With PET-OMat-S (machine-learned potential), we obtain for HfZrTiN3 (P3m1) (-1.5% biaxial strain in the (0001) plane) a ΔE vs. the undeformed cell of 6.711 meV per atom and an average in-plane stress (σxx + σyy)/2 (tensile > 0) of -6.489 GPa.

With RPBE, we obtain for In2Ga2P3As (R3m, rhombohedral) (-3% biaxial strain in the (0001) plane) a ΔE vs. the undeformed cell of 18.94 meV per atom and an average in-plane stress (σxx + σyy)/2 (tensile > 0) of -4.189 GPa.

With PET-OMAD-S+D3(BJ) (machine-learned potential), we obtain for Ba2ZrPbO6 (P4/mmm, tetragonal) (+3% biaxial strain in the (001) plane) a ΔE vs. the undeformed cell of 23.47 meV per atom and an average in-plane stress (σxx + σyy)/2 (tensile > 0) of 7.913 GPa.

With PBEsol, we obtain for Ba2ScNbO6 (P4/mmm, tetragonal) (-3% biaxial strain in the (001) plane, other dimensions held) a ΔE vs. the undeformed cell of 35.70 meV per atom and an average in-plane stress (σxx + σyy)/2 (tensile > 0) of -14.68 GPa.

With r2SCAN, we obtain for Ba2ZrTiO6 (Pmm2, orthorhombic) (+0.75% uniaxial strain along [001]) a ΔE vs. the undeformed cell of 0.364 meV per atom and a uniaxial tensile stress (negative in compression) of 1.344 GPa.

Calculations on HgZnS2 (Cm, monoclinic) (+1.5% biaxial strain in the (010) plane, other dimensions held) with r2SCAN yield a ΔE vs. the undeformed cell of 4.540 meV per atom and an average in-plane stress (σxx + σyy)/2 (tensile > 0) of 2.190 GPa.

Calculations on PtAgCuAl (Pmmm, orthorhombic) (-1.6% uniaxial strain along [010]) with SevenNet-l3i5 (machine-learned potential) yield a ΔE vs. the undeformed cell of 0.885 meV per atom and a uniaxial tensile stress (negative in compression) of -1.171 GPa.

With PET-MAD-S 1.6 (machine-learned potential), we obtain for InGaAsSb (R3m, rhombohedral) (+0.75% uniaxial strain along [11-20]) a ΔE vs. the undeformed cell of 0.386 meV per atom and a uniaxial tensile stress (negative in compression) of 0.566 GPa.

With PET-OMat-S (machine-learned potential), we obtain for Sc2InAl3Mg3O12 (Cm) (+1.5% biaxial strain in the (001) plane) a ΔE vs. the undeformed cell of 4.161 meV per atom and an average in-plane stress (σxx + σyy)/2 (tensile > 0) of 3.880 GPa.

Calculations on InGaAl3P5 (Imm2) (-2.4% biaxial strain in the (010) plane) with PET-OMat-S (machine-learned potential) yield a ΔE vs. the undeformed cell of 12.57 meV per atom and an average in-plane stress (σxx + σyy)/2 (tensile > 0) of -3.884 GPa.

Calculations on cubic perovskite BaTiO3 (+1.6% biaxial strain in the (001) plane) with rigid-ion Morse (force field) yield a ΔE vs. the undeformed cell of 4.050 meV per atom and an average in-plane stress (σxx + σyy)/2 (tensile > 0) of 3.095 GPa.

With LDA, we obtain for cubic perovskite BaZrO3 (+0.8% uniaxial strain along [111]) a ΔE vs. the undeformed cell of 0.601 meV per atom and a uniaxial tensile stress (negative in compression) of 1.812 GPa.

Calculations on Sn2GeSi (P3m1, trigonal) (+1.5% biaxial strain in the (0001) plane, other dimensions held) with GFN1-xTB (tight binding) yield a ΔE vs. the undeformed cell of 5.545 meV per atom and an average in-plane stress (σxx + σyy)/2 (tensile > 0) of 2.087 GPa.

Calculations on In6Se7 (P2_1/m, monoclinic) (+1% uniaxial strain along [100]) with PBEsol yield a ΔE vs. the undeformed cell of 0.409 meV per atom and a uniaxial tensile stress (negative in compression) of 0.523 GPa.

With MACE-MPA-0 (machine-learned potential), we obtain for BaSnS2 (P2_1/c, monoclinic) (+1% uniaxial strain along [010]) a ΔE vs. the undeformed cell of 0.304 meV per atom and a uniaxial tensile stress (negative in compression) of 0.317 GPa.

With PET-OMAD-S (machine-learned potential), we obtain for cubic LuCu5 (+1% biaxial strain in the (001) plane) a ΔE vs. the undeformed cell of 1.337 meV per atom and an average in-plane stress (σxx + σyy)/2 (tensile > 0) of 1.563 GPa.

With PET-OMAD-S (machine-learned potential), we obtain for SnAl2 (Immm, orthorhombic) (+1.6% biaxial strain in the (010) plane) a ΔE vs. the undeformed cell of 2.416 meV per atom and an average in-plane stress (σxx + σyy)/2 (tensile > 0) of 1.149 GPa.

Calculations on β-CoAl (+2% biaxial strain in the (001) plane) with EAM (force field) yield a ΔE vs. the undeformed cell of 1.729 meV per atom and an average in-plane stress (σxx + σyy)/2 (tensile > 0) of 1.045 GPa.

With GFN1-xTB (tight binding), we obtain for Ga3AlN4 (Pm, monoclinic) (-1% biaxial strain in the (001) plane) a ΔE vs. the undeformed cell of 1.602 meV per atom and an average in-plane stress (σxx + σyy)/2 (tensile > 0) of -2.040 GPa.

With PET-OMAD-S (machine-learned potential), we obtain for NiAs-type MoN (+1% uniaxial strain along [1-100]) a ΔE vs. the undeformed cell of 1.106 meV per atom and a uniaxial tensile stress (negative in compression) of 3.634 GPa.

Calculations on NaLiTaNbO6 (R3, rhombohedral) (+1% uniaxial strain along [1-100], other dimensions held) with PBE yield a ΔE vs. the undeformed cell of 0.488 meV per atom and a uniaxial tensile stress (negative in compression) of 1.765 GPa.

Calculations on NiSi2 (Fm-3m, cubic) (-2.4% uniaxial strain along [001], other dimensions held) with PET-OMAD-S (machine-learned potential) yield a ΔE vs. the undeformed cell of 5.369 meV per atom and a uniaxial tensile stress (negative in compression) of -5.658 GPa.

With PBE, we obtain for rutile SnO2 (P4_2/mnm, tetragonal) (-1.5% biaxial strain in the (001) plane) a ΔE vs. the undeformed cell of 5.009 meV per atom and an average in-plane stress (σxx + σyy)/2 (tensile > 0) of -4.166 GPa.

Calculations on MgHgI4 (P-4m2, tetragonal) (-0.75% biaxial strain in the (001) plane) with PBE+D3(BJ) yield a ΔE vs. the undeformed cell of 0.319 meV per atom and an average in-plane stress (σxx + σyy)/2 (tensile > 0) of -0.166 GPa.